formula	case	method	remark	smallest-magnitude principal value of the ¹³⁹La hyperfine tensor [MHz]	lanthanum-139 principal hyperfine constant A_2 (second largest in magnitude) [MHz]	¹³⁹La A-tensor principal component (largest in magnitude) [MHz]
A-type La2O3	oxygen divacancy (Va_O–Va_O), charge -2, spin 1, on the O site with 6 La at a mean 2.73 Å and the O site with 4 La at a mean 2.39 Å, about Cs symmetry, nucleus: La with 7 O at 2.32 to 2.74 Å, 6.64 Å from the atom with the most spin, mean of 2 alike	HSE06	hardly checked against measurements for such a metal; the orbital term is left out, and may be large; the isotropic part lacks core polarization	9.38	9.76	9.98